Relaxed structures from a DFT study of interstitial H near the interface of SiO2 on GaN(1-100)

They can include metastable forms and reference structures, such as a clean host or a free molecule. Learned potentials proposed many of the starting structures, and made any amorphous part.

A periodic cell (Ga80H5N80O70Si35, net moment 1 μB), relaxed in r2SCAN:
270
Lattice="12.7344 0 0 0 10.3688 0 -0.7418 0.9081 25.2844" pbc="T T T"
N 10.868 4.693 0.426
N 4.517 4.971 0.529
Ga 10.883 2.717 0.602
Ga 1.379 8.044 0.613
N 1.46 10.023 0.602
Ga 1.297 2.801 0.691
N 7.679 4.587 0.684
N 1.329 4.771 0.699
Ga 10.918 7.927 0.663
Ga 7.745 7.981 0.699
N 10.857 9.877 0.653
Ga 4.553 8.082 0.841
Ga 7.772 2.68 0.911
N 7.729 9.948 0.9
N 4.642 10.024 0.865
H 5.478 2.351 1.352
Ga 12.517 0.227 1.509
Ga 12.437 5.435 1.502
N 2.938 2.249 1.603
N 12.459 2.173 1.603
Ga 9.311 5.344 1.55
Ga 6.115 5.381 1.623
Ga 2.936 5.505 1.585
N 9.339 7.288 1.644
N 12.533 7.383 1.601
Ga 9.36 0.197 1.736
Ga 2.989 0.32 1.685
N 9.409 2.14 1.745
N 6.16 7.348 1.695
N 2.911 7.439 1.67
Ga 6.198 0.171 1.872
N 6.272 2.092 1.927
Ga 12.501 2.817 3.434
Ga 2.978 2.857 3.425
N 2.961 4.814 3.415
N 9.335 4.757 3.424
N 12.486 4.781 3.368
Ga 12.524 8.006 3.438
N 12.527 9.967 3.387
Ga 9.37 2.807 3.536
N 6.136 4.781 3.48
Ga 2.934 8.03 3.503
Ga 6.159 7.96 3.541
Ga 9.346 7.955 3.479
N 9.353 9.914 3.539
N 2.967 9.987 3.493
N 6.159 9.905 3.649
Ga 6.157 2.844 3.651
Ga 1.346 5.422 4.338
Ga 10.964 0.214 4.395
Ga 1.357 0.255 4.371
N 1.37 2.211 4.364
N 4.527 2.194 4.439
N 10.957 2.169 4.431
Ga 4.531 5.43 4.394
Ga 7.756 5.402 4.389
Ga 10.931 5.41 4.361
N 7.763 7.343 4.437
N 1.353 7.375 4.416
N 4.528 7.374 4.428
N 10.952 7.359 4.402
Ga 4.538 0.238 4.457
Ga 7.776 0.21 4.477
N 7.781 2.17 4.475
Ga 1.366 2.829 6.207
N 1.36 4.786 6.192
N 4.551 4.785 6.235
N 7.754 4.772 6.236
N 10.929 4.776 6.212
Ga 10.952 7.999 6.246
N 1.367 9.969 6.213
N 10.95 9.952 6.236
Ga 4.542 2.831 6.265
Ga 7.768 2.819 6.292
Ga 10.938 2.82 6.252
Ga 1.367 8.012 6.253
Ga 4.54 8.009 6.27
Ga 7.755 7.995 6.272
N 7.761 9.946 6.297
N 4.542 9.96 6.277
N 2.946 2.187 7.147
Ga 2.946 5.425 7.139
N -0.21 2.185 7.159
N 6.152 2.185 7.166
N 9.357 2.181 7.201
Ga 6.156 5.416 7.153
Ga 9.35 5.411 7.162
Ga 12.515 5.418 7.151
N -0.2 7.37 7.211
N 2.948 7.377 7.207
N 6.141 7.367 7.174
N 9.363 7.362 7.169
Ga -0.205 10.599 7.164
Ga 2.944 10.602 7.166
Ga 6.146 10.596 7.169
Ga 9.365 10.594 7.173
Ga -0.223 2.827 8.986
Ga 2.956 2.829 8.969
Ga 6.16 2.83 8.996
Ga 9.343 2.825 9.035
N -0.223 4.784 8.996
N 2.95 4.787 8.974
N 6.165 4.784 8.995
N 9.35 4.775 9.005
Ga 6.138 8.007 9.013
Ga 9.369 8.007 8.998
N -0.206 9.957 8.998
N 2.952 9.962 8.996
N 6.141 9.956 8.992
N 9.353 9.961 9.004
Ga -0.182 8.009 9.064
Ga 2.952 8.017 9.063
N 1.368 2.169 9.868
N 4.56 2.176 9.87
Ga 1.367 5.447 9.915
Ga 4.553 5.432 9.88
Ga 7.764 5.397 9.94
N 7.76 7.35 9.867
Ga 1.377 10.573 9.944
Ga 4.546 10.585 9.915
Ga 7.734 10.615 9.882
Ga 10.946 10.601 9.92
N 7.736 2.202 9.958
N 10.935 2.192 9.952
Ga 10.928 5.404 9.957
N 4.545 7.382 9.988
N 10.952 7.358 9.961
N 1.398 7.391 10.088
Ga 1.376 2.862 11.645
Ga 4.55 2.838 11.668
N 1.359 4.825 11.726
N 4.559 4.795 11.684
Ga 7.771 8.026 11.652
N 10.948 9.946 11.736
N 4.527 9.951 11.736
N 7.72 9.971 11.682
Ga 7.711 2.826 11.819
Ga 10.941 2.841 11.789
N 7.784 4.768 11.802
N 10.905 4.789 11.812
Ga 10.957 7.998 11.782
N 1.383 9.926 11.768
Ga 4.571 8.016 11.853
Ga 1.409 8.006 12.025
N 2.95 2.221 12.529
N -0.163 2.141 12.626
N 6.248 7.326 12.618
Ga 9.323 10.576 12.602
N 6.088 2.132 12.724
N 9.336 2.141 12.651
Ga 2.982 5.406 12.662
Ga 6.144 5.37 12.658
N 9.319 7.416 12.658
Ga -0.204 10.54 12.705
Ga 6.131 10.538 12.673
Ga 2.958 10.608 12.729
Ga -0.215 5.364 12.759
Ga 9.339 5.435 12.815
N -0.243 7.317 12.922
N 3.098 7.361 13.12
H 9.36 2.414 13.636
Si 2.899 2.857 14.173
O 2.892 4.445 14.168
O 5.993 4.402 14.189
O 6.094 9.53 14.198
O 9.161 9.769 14.201
H 2.875 10.279 14.205
Si 0.04 2.758 14.256
Si 5.762 2.829 14.33
O -0.185 4.34 14.265
Si 6.371 7.957 14.265
Si 9.217 8.173 14.266
O -0.229 9.613 14.284
Si 12.15 8.072 14.528
O 9.46 5.042 14.596
O 1.511 2.296 14.795
O 4.279 2.346 14.831
Si 3.633 7.474 14.899
O 7.829 7.591 14.902
O 5.211 7.067 14.958
O 10.604 7.747 14.954
O 11.651 1.931 15.072
O 6.693 2.143 15.425
O 3.694 8.919 15.681
O 0.165 7.387 15.778
O 2.851 6.451 15.872
Si 9.351 4.729 16.169
O 7.891 4.148 16.52
Si 11.375 2.328 16.611
O 10.373 3.559 16.613
Si 7.275 2.704 16.82
O 8.264 1.494 17.157
O 0.042 2.788 17.261
O 9.605 5.896 17.258
Si 3.905 9.189 17.282
O 10.802 1.071 17.446
Si 0.097 7.61 17.396
Si 2.789 6.441 17.506
O 0.395 9.193 17.579
O 2.801 10.323 17.637
O 6.276 2.949 18.048
O 1.249 6.621 17.967
O 3.632 7.743 17.975
O 5.297 9.655 17.999
Si 9.375 1.087 18.214
O 3.427 5.129 18.199
O 11.481 7.307 18.21
Si 1.439 10.036 18.467
Si 10.12 6.545 18.642
Si 0.431 2.562 18.811
O 9.063 10.017 18.796
O 0.826 1.023 19.04
O 1.624 3.535 19.17
O 8.942 7.511 19.175
O 9.397 2.224 19.369
O 4.124 2.792 19.354
Si 3.11 4.039 19.366
Si 5.715 2.57 19.504
Si 5.644 9.866 19.599
O 11.929 2.965 19.747
O 1.821 9.08 19.687
O 6.046 1.04 19.851
O 10.435 5.592 19.941
Si 8.574 8.916 19.856
O 6.958 9.01 20.051
Si 10.603 2.389 20.443
O 4.326 9.565 20.519
O 6.343 3.464 20.709
O 3.294 7.222 20.756
Si 2.924 8.778 20.801
O 3.212 4.654 20.853
O 10.947 0.908 20.959
O 8.174 5.312 21.192
O 5.517 5.906 21.19
O 9.447 9.12 21.226
Si 9.778 5.071 21.34
O 10.105 3.489 21.51
Si 6.677 4.813 21.531
Si 3.915 5.949 21.472
O 12.087 8.961 21.784
Si 10.755 9.909 21.802
O 2.108 9.075 22.157
O 10.372 5.763 22.716
Si 0.624 9.24 22.795
O 3.501 5.974 23.052
O 0.403 10.831 23.097
O 6.607 4.676 23.155
O 10.594 10.435 23.32
O 8.245 10.981 23.814
O 2.652 1.12 23.905
O 8.264 6.546 23.923
O 5.452 11.083 23.91
Si 9.869 6.45 24.109
O 5.661 6.886 24.113
Si 6.87 5.844 24.239
O 0.571 8.39 24.167
Si 9.766 1.019 24.29
Si 1.061 1.299 24.277
Si 4.058 6.81 24.318
O 10.083 2.588 24.372
O 0.575 2.82 24.362
O 10.411 7.92 24.377
Si 6.909 1.143 24.543
O 3.561 8.311 24.458
H 7.098 8.705 24.478
Si 4.092 1.342 24.573
O 7.082 2.714 24.642
O 4.349 2.923 24.728
H 0.613 6.011 25.015
Ga 3.054 4.102 25.193

A periodic cell (Ga80H5N80O70Si35, charge -1), relaxed in r2SCAN:
270
Lattice="12.7344 0 0 0 10.3688 0 -0.7418 0.9081 25.2844" pbc="T T T"
N 10.882 4.724 0.403
N 1.474 9.948 0.495
Ga 10.894 2.743 0.579
N 4.592 4.866 0.609
Ga 1.395 8.008 0.578
Ga 1.417 2.786 0.674
N 7.716 4.623 0.692
N 1.399 4.747 0.656
Ga 7.741 8.032 0.71
Ga 10.946 7.963 0.666
N 10.877 9.91 0.66
Ga 4.624 2.902 0.777
Ga 4.534 8.096 0.823
N 4.591 10.043 0.842
Ga 7.742 2.702 0.944
N 7.702 9.996 0.919
N 12.481 2.242 1.541
Ga 9.342 5.375 1.546
Ga 12.484 5.411 1.467
Ga 12.642 0.272 1.562
N 3.035 2.299 1.648
Ga 2.975 5.466 1.59
N 9.348 7.321 1.637
N 12.551 7.356 1.586
Ga 9.37 0.213 1.729
Ga 2.869 0.32 1.744
N 9.407 2.161 1.728
Ga 6.172 5.441 1.653
N 2.92 7.401 1.673
N 6.158 7.383 1.693
Ga 6.13 0.271 1.839
N 6.128 2.213 1.828
H 1.383 0.884 2.491
Ga 12.525 2.818 3.403
N 2.98 4.81 3.44
N 9.348 4.769 3.419
N 12.505 4.784 3.354
Ga 12.522 7.975 3.43
N 12.457 9.899 3.424
Ga 9.38 2.816 3.52
Ga 2.966 2.851 3.487
N 6.16 4.798 3.493
Ga 2.955 7.996 3.509
Ga 6.162 8.002 3.53
Ga 9.354 7.972 3.474
N 3.041 9.912 3.547
N 9.341 9.927 3.536
Ga 6.151 2.847 3.603
N 6.165 9.949 3.617
Ga 1.361 0.267 4.254
Ga 1.356 5.415 4.343
Ga 10.945 5.406 4.349
Ga 10.951 0.206 4.396
N 1.363 2.243 4.416
N 10.969 2.171 4.414
Ga 4.555 5.431 4.404
Ga 7.772 5.419 4.389
N 10.945 7.344 4.407
N 1.357 7.359 4.418
N 4.559 7.364 4.441
N 7.766 7.362 4.431
Ga 4.558 0.231 4.471
Ga 7.773 0.228 4.456
N 4.542 2.195 4.46
N 7.78 2.188 4.455
Ga 1.367 2.841 6.231
Ga 10.949 2.821 6.234
N 1.367 4.798 6.21
N 7.765 4.783 6.239
N 10.94 4.778 6.21
Ga 1.373 8.035 6.233
Ga 10.957 8.006 6.235
N 1.371 9.985 6.185
N 10.943 9.958 6.248
Ga 4.553 2.834 6.271
Ga 7.77 2.829 6.271
N 4.562 4.788 6.25
Ga 4.551 8.017 6.268
Ga 7.761 8.008 6.261
N 4.56 9.965 6.299
N 7.762 9.96 6.289
Ga 2.953 5.438 7.138
Ga 12.522 5.431 7.147
Ga -0.192 10.602 7.14
Ga 2.939 10.606 7.144
N 2.956 2.194 7.159
N 6.167 2.195 7.174
N 9.36 2.191 7.191
N 12.521 2.19 7.169
Ga 6.167 5.425 7.152
Ga 9.361 5.418 7.153
N -0.194 7.382 7.208
N 2.953 7.389 7.206
N 6.152 7.375 7.18
N 9.367 7.369 7.168
Ga 6.156 10.607 7.172
Ga 9.364 10.603 7.167
Ga -0.223 2.835 8.982
Ga 2.963 2.837 8.969
Ga 6.168 2.841 8.994
Ga 9.346 2.834 9.023
N -0.219 4.794 8.998
N 2.957 4.796 8.98
N 6.173 4.794 9.001
N 9.355 4.784 9.005
Ga 6.145 8.017 9.01
Ga 9.372 8.016 8.99
N -0.202 9.967 8.992
N 2.956 9.973 8.993
N 6.15 9.966 9.001
N 9.353 9.971 9.006
Ga -0.177 8.02 9.052
Ga 2.957 8.028 9.053
N 1.371 2.179 9.868
N 4.569 2.186 9.874
Ga 4.559 5.442 9.877
Ga 7.771 5.407 9.938
Ga 1.372 5.456 9.909
N 7.767 7.359 9.871
Ga 1.38 10.583 9.933
Ga 4.549 10.594 9.907
Ga 7.741 10.625 9.884
Ga 10.951 10.61 9.909
N 7.744 2.213 9.962
N 10.935 2.201 9.951
Ga 10.933 5.414 9.951
N 4.55 7.392 9.988
N 10.956 7.368 9.957
N 1.403 7.4 10.085
Ga 1.378 2.872 11.639
Ga 4.554 2.848 11.666
N 1.362 4.835 11.724
N 4.564 4.806 11.686
Ga 7.776 8.037 11.65
N 4.531 9.961 11.735
N 7.724 9.982 11.687
N 10.951 9.956 11.732
Ga 7.716 2.836 11.818
Ga 10.942 2.85 11.781
N 7.789 4.779 11.806
N 10.909 4.798 11.81
Ga 4.575 8.026 11.847
Ga 10.96 8.008 11.773
N 1.387 9.935 11.764
Ga 1.411 8.014 12.011
N 2.951 2.23 12.527
N -0.162 2.149 12.621
N 6.252 7.337 12.619
Ga 9.329 10.586 12.6
N 6.091 2.143 12.729
N 9.339 2.151 12.654
Ga 2.984 5.415 12.657
Ga 6.149 5.38 12.657
N 9.325 7.425 12.659
Ga -0.2 10.548 12.697
Ga 6.134 10.548 12.671
Ga 2.96 10.617 12.722
Ga -0.212 5.371 12.755
Ga 9.346 5.443 12.813
N -0.241 7.325 12.914
N 3.103 7.369 13.118
H 9.368 2.424 13.638
Si 2.895 2.866 14.167
O 5.994 4.412 14.193
O 2.887 4.453 14.163
O 6.098 9.542 14.2
O 9.171 9.78 14.201
H 2.88 10.29 14.201
Si 0.037 2.764 14.25
Si 5.758 2.84 14.332
O -0.187 4.346 14.263
Si 6.376 7.969 14.264
Si 9.223 8.184 14.264
O -0.224 9.62 14.278
Si 12.155 8.078 14.518
O 9.477 5.044 14.595
O 1.508 2.304 14.791
O 4.274 2.358 14.83
Si 3.635 7.479 14.893
O 7.834 7.604 14.901
O 5.216 7.082 14.961
O 10.61 7.757 14.953
O 11.648 1.933 15.065
O 6.675 2.151 15.437
O 3.684 8.921 15.682
O 0.174 7.382 15.76
O 2.859 6.448 15.862
Si 9.367 4.726 16.167
O 7.906 4.144 16.508
Si 11.377 2.312 16.609
O 10.394 3.562 16.618
Si 7.283 2.706 16.822
O 8.276 1.492 17.131
O 0.052 2.74 17.262
O 9.61 5.896 17.255
Si 3.904 9.18 17.285
O 10.796 1.054 17.437
Si 0.105 7.603 17.378
Si 2.795 6.428 17.494
O 0.406 9.184 17.559
O 2.804 10.314 17.651
O 1.252 6.607 17.948
O 3.641 7.727 17.969
O 5.298 9.647 17.994
O 6.316 2.951 18.074
Si 9.371 1.095 18.209
O 3.428 5.112 18.181
O 11.487 7.308 18.19
Si 1.442 10.006 18.476
Si 10.125 6.556 18.634
Si 0.437 2.523 18.816
O 9.029 10.04 18.808
O 0.819 0.983 19.066
O 1.647 3.486 19.137
O 8.951 7.531 19.152
O 9.404 2.257 19.338
O 4.155 2.798 19.355
Si 3.118 4.025 19.356
Si 5.741 2.562 19.523
Si 5.631 9.852 19.599
O 11.943 2.953 19.747
O 1.828 9.013 19.663
O 6.048 1.022 19.85
O 10.445 5.612 19.934
Si 8.558 8.919 19.856
O 6.94 8.984 20.044
Si 10.598 2.403 20.433
O 4.307 9.551 20.504
O 6.377 3.434 20.736
O 3.175 4.644 20.836
O 3.315 7.2 20.815
Si 2.915 8.747 20.809
O 10.902 0.911 20.938
O 8.173 5.327 21.152
O 5.497 5.849 21.216
O 9.414 9.124 21.229
Si 9.776 5.094 21.333
O 10.107 3.511 21.491
Si 6.695 4.799 21.546
Si 3.896 5.898 21.518
O 12.045 8.966 21.757
Si 10.722 9.922 21.803
O 2.068 9.063 22.132
O 10.36 5.792 22.704
Si 0.585 9.247 22.77
O 0.365 10.849 23.034
O 3.478 5.862 23.088
O 6.691 4.681 23.164
O 10.559 10.459 23.308
O 2.665 0.893 23.796
O 8.227 11.032 23.84
O 8.267 6.605 23.913
O 5.442 11.075 23.908
Si 9.872 6.493 24.103
O 5.64 6.839 24.104
O 0.534 8.37 24.121
Si 1.117 1.246 24.222
Si 6.899 5.863 24.249
Si 9.761 1.043 24.309
O 10.068 2.618 24.348
O 0.793 2.811 24.361
Si 4.048 6.67 24.363
O 10.412 7.962 24.363
Si 4.034 1.309 24.513
O 4.101 2.907 24.523
O 3.498 8.153 24.518
H 7.056 8.723 24.49
Si 6.876 1.172 24.559
O 6.979 2.748 24.661
H 0.687 6.012 24.981

A periodic cell (Ga80H5N80O70Si35, charge -1), relaxed in r2SCAN:
270
Lattice="12.7344 0 0 0 10.3688 0 -0.7418 0.9081 25.2844" pbc="T T T"
N 10.874 4.689 0.433
N 4.56 5.053 0.476
Ga 10.891 2.708 0.611
Ga 1.387 7.979 0.632
N 1.443 9.939 0.624
Ga 1.387 2.767 0.674
N 7.686 4.6 0.675
N 1.332 4.741 0.715
Ga 10.921 7.923 0.677
Ga 7.749 7.999 0.714
N 10.844 9.874 0.655
Ga 7.736 2.687 0.895
Ga 4.549 8.084 0.856
N 4.619 10.022 0.884
N 7.713 9.969 0.909
H 5.412 2.387 1.301
Ga 12.524 0.227 1.503
Ga 9.31 5.342 1.55
Ga 2.99 5.424 1.533
Ga 12.453 5.402 1.512
N 12.459 2.167 1.601
Ga 6.095 5.391 1.595
N 12.526 7.353 1.612
Ga 9.348 0.205 1.735
Ga 2.959 0.291 1.716
N 9.381 2.147 1.738
N 2.848 2.152 1.704
N 9.344 7.287 1.659
N 2.922 7.389 1.676
N 6.177 7.367 1.705
Ga 6.166 0.196 1.868
N 6.211 2.119 1.886
Ga 2.949 2.821 3.432
Ga 12.504 2.792 3.424
N 2.966 4.787 3.413
N 9.332 4.755 3.428
N 12.483 4.76 3.384
Ga 12.525 7.992 3.439
N 12.521 9.952 3.395
Ga 9.357 2.803 3.527
N 6.133 4.78 3.469
Ga 2.933 7.991 3.499
Ga 6.158 7.965 3.538
Ga 9.346 7.952 3.484
N 2.959 9.937 3.53
N 9.346 9.911 3.542
Ga 6.126 2.841 3.62
N 6.151 9.912 3.65
Ga 1.353 5.397 4.326
Ga 1.354 0.24 4.375
Ga 10.96 0.208 4.39
N 1.341 2.19 4.413
N 10.941 2.162 4.433
Ga 4.527 5.412 4.382
Ga 7.746 5.399 4.377
Ga 10.931 5.399 4.359
N 7.761 7.34 4.445
N 1.348 7.35 4.425
N 4.534 7.357 4.437
N 10.95 7.35 4.413
Ga 4.526 0.225 4.459
Ga 7.766 0.212 4.47
N 4.518 2.179 4.455
N 7.759 2.171 4.464
Ga 1.353 2.82 6.223
Ga 10.932 2.812 6.246
N 1.358 4.777 6.202
N 4.55 4.776 6.241
N 7.749 4.769 6.236
N 10.925 4.769 6.22
Ga 1.365 8 6.25
Ga 10.95 7.993 6.245
N 10.944 9.947 6.243
N 1.359 9.954 6.231
Ga 4.535 2.821 6.263
Ga 7.756 2.815 6.277
Ga 4.538 7.999 6.265
Ga 7.752 7.992 6.269
N 4.539 9.95 6.29
N 7.756 9.944 6.299
Ga 2.944 5.416 7.136
Ga 6.152 5.41 7.147
Ga 12.513 5.411 7.149
N 2.941 2.179 7.162
N 6.149 2.18 7.174
N 9.346 2.178 7.202
N 12.508 2.178 7.179
Ga 9.345 5.406 7.156
N -0.204 7.363 7.22
N 2.946 7.368 7.215
N 6.139 7.361 7.181
N 9.359 7.357 7.176
Ga -0.211 10.592 7.165
Ga 2.939 10.593 7.166
Ga 6.141 10.592 7.167
Ga 9.359 10.591 7.168
Ga -0.23 2.825 8.992
Ga 2.954 2.825 8.973
Ga 6.158 2.828 8.994
Ga 9.338 2.823 9.03
N -0.225 4.782 9.005
N 2.949 4.783 8.982
N 6.164 4.781 9
N 9.347 4.773 9.01
Ga 6.136 8.004 9.01
Ga 9.366 8.005 8.996
N -0.211 9.953 9.007
N 2.949 9.957 9.006
N 6.139 9.954 8.999
N 9.35 9.96 9.009
Ga -0.185 8.005 9.063
Ga 2.95 8.012 9.06
N 1.364 2.168 9.879
N 4.56 2.174 9.879
Ga 1.366 5.444 9.915
Ga 4.553 5.429 9.879
Ga 7.762 5.396 9.939
N 7.759 7.348 9.873
Ga 1.373 10.571 9.944
Ga 4.544 10.583 9.915
Ga 7.732 10.614 9.882
Ga 10.942 10.6 9.921
N 7.734 2.201 9.965
N 10.928 2.191 9.963
Ga 10.925 5.403 9.957
N 4.543 7.379 9.993
N 10.949 7.357 9.968
N 1.396 7.388 10.095
Ga 4.552 2.838 11.67
Ga 1.376 2.863 11.65
N 1.359 4.826 11.733
N 4.56 4.795 11.689
Ga 7.77 8.027 11.652
N 10.945 9.948 11.742
N 4.526 9.951 11.743
N 7.719 9.972 11.686
Ga 7.713 2.826 11.819
Ga 10.939 2.842 11.794
N 7.786 4.769 11.808
N 10.905 4.79 11.819
Ga 10.955 8 11.783
N 1.38 9.927 11.774
Ga 4.571 8.016 11.85
Ga 1.407 8.006 12.02
N 2.952 2.224 12.537
N -0.164 2.143 12.638
N 6.248 7.327 12.622
Ga 9.321 10.577 12.604
N 6.09 2.132 12.732
N 9.334 2.142 12.661
Ga 2.983 5.405 12.663
Ga 6.145 5.37 12.658
N 9.318 7.418 12.663
Ga -0.205 10.542 12.706
Ga 6.131 10.537 12.674
Ga 2.955 10.61 12.729
Ga -0.216 5.367 12.762
Ga 9.34 5.437 12.818
N -0.245 7.321 12.929
N 3.099 7.361 13.12
H 9.355 2.414 13.646
Si 2.907 2.86 14.178
O 2.904 4.448 14.174
O 5.999 4.403 14.194
O 6.098 9.531 14.203
O 9.158 9.772 14.206
H 2.865 10.288 14.207
Si 0.046 2.764 14.264
Si 5.77 2.829 14.335
O -0.178 4.347 14.272
Si 6.371 7.957 14.267
Si 9.215 8.175 14.269
O -0.234 9.62 14.289
Si 12.147 8.078 14.532
O 9.469 5.06 14.605
O 1.519 2.304 14.804
O 4.287 2.347 14.839
Si 3.633 7.478 14.893
O 7.827 7.593 14.907
O 5.21 7.066 14.962
O 10.602 7.753 14.96
O 11.665 1.945 15.098
O 6.707 2.151 15.431
O 3.703 8.929 15.664
O 0.16 7.401 15.788
O 2.841 6.464 15.868
Si 9.359 4.749 16.179
O 7.899 4.165 16.523
Si 11.393 2.359 16.632
O 10.383 3.583 16.625
Si 7.287 2.72 16.825
O 8.287 1.522 17.17
O 0.06 2.841 17.272
O 9.613 5.913 17.272
Si 3.91 9.207 17.265
Si 0.094 7.635 17.404
O 10.825 1.103 17.471
Si 2.788 6.46 17.503
O 0.39 9.22 17.578
O 2.801 10.34 17.604
O 6.279 2.964 18.044
O 1.252 6.65 17.974
O 3.64 7.761 17.952
O 5.294 9.678 17.995
Si 9.391 1.096 18.23
O 3.421 5.144 18.192
O 11.482 7.327 18.223
Si 1.447 10.065 18.449
Si 10.128 6.553 18.663
Si 0.449 2.6 18.823
O 9.073 10.01 18.772
O 0.856 1.062 19.018
O 1.628 3.577 19.224
O 8.946 7.513 19.195
O 4.125 2.807 19.34
O 9.405 2.207 19.409
Si 3.127 4.068 19.38
Si 5.718 2.591 19.503
Si 5.641 9.887 19.598
O 11.933 2.972 19.746
O 1.829 9.12 19.673
O 6.05 1.059 19.843
Si 8.578 8.93 19.855
O 10.457 5.594 19.951
O 6.959 9.03 20.036
Si 10.629 2.375 20.466
O 4.322 9.597 20.518
O 3.339 7.239 20.64
O 6.343 3.487 20.701
Si 2.927 8.781 20.782
O 3.29 4.69 20.857
O 11.001 0.89 20.955
O 5.59 5.96 21.116
O 8.213 5.288 21.203
O 9.443 9.148 21.221
Si 9.817 5.065 21.362
Si 3.993 6.019 21.42
O 10.146 3.482 21.528
Si 6.699 4.835 21.524
O 12.065 8.908 21.805
Si 10.767 9.903 21.818
O 2.092 8.98 22.139
O 10.415 5.765 22.724
Si 0.62 9.157 22.812
O 3.599 6.122 22.987
O 6.569 4.711 23.14
O 0.404 10.74 23.108
O 10.576 10.455 23.316
O 8.218 10.981 23.817
O 2.611 1.104 23.928
O 8.292 6.511 23.894
O 5.424 11.069 23.93
Si 9.89 6.442 24.122
O 5.721 6.961 24.097
Si 6.877 5.867 24.238
O 0.585 8.304 24.178
Si 9.737 1.022 24.299
Si 1.017 1.224 24.309
Si 4.114 6.903 24.323
O 10.024 2.595 24.374
O 0.399 2.688 24.401
O 10.407 7.924 24.38
O 3.62 8.413 24.427
Si 6.878 1.15 24.546
Ga 2.884 4.151 24.455
H 7.182 8.719 24.502
Si 4.059 1.353 24.593
O 7.056 2.723 24.622
O 4.299 2.927 24.702
H 0.621 5.965 25.028
